Computed values

MnCrTaTi (F-43m, cubic); r2SCAN; interband ε2 (0.5 eV): 26; interband ε2 (0.75 eV): 18; interband ε2 (1 eV): 10; interband ε2 (1.25 eV): 13; interband ε2 (1.5 eV): 16; interband ε2 (2 eV): 22